PBE0-D3(BJ) on r2SCAN+rVV10 geometries run on low-density amorphous SiO2 network, reaction Si-O + H2O → Si-OH + H-O of one molecule with one Si-O bond, at the bond with the lowest TS energy found (remark: barely checked against measurements; the glass is a bond-switching model; probably about 0.2 eV too low, to judge by coupled cluster on molecules) finished: barrier height from the molecule's lowest-energy configuration adjacent to the bond = 0.96 eV